Simulation summary

ScPt₂Sn (space group P6₃/mmc), Zn at the Sn position, 1/8 substitution; PBEsol; density of states within about 0.4 eV of the Fermi level 0.463 states/eV per atom
Mn₃Co₈Si₅ (space group Pm3̄m), Re at the Mn position, 1/6 substitution; PBEsol; substitution energy 2.1 eV
CaRh₂B₂ (space group Fddd); r2SCAN; density of states within about 0.4 eV of the Fermi level 0.209 states/eV per atom
VNi2Zn (space group P4/mmm); mBEEF; density of states within about 0.2 eV of the Fermi level 0.604 states/eV per atom; mean Fermi velocity 3.926 10⁵ m/s